{"formula": "Pb2CdCl6", "sg": "P-31m, no. 162", "xc": "r2SCAN+rVV10", "formation energy [eV per atom]": -1.36}
{"formula": "BaPbTi2O6", "sg": "Pmm2, no. 25", "xc": "PBEsol", "remark": "doubtful", "effective mass of electrons [m0]": 0.67}
{"formula": "NbRuFeIn", "sg": "F-43m, no. 216", "xc": "vdW-DF3-opt2", "computed band gap [eV]": 0.00}
{"formula": "TiVRh", "sg": "P2/c, no. 13", "xc": "r2SCAN+SOC", "average DOS within approximately ±0.4 eV of the Fermi level [states/eV per atom]": 0.970}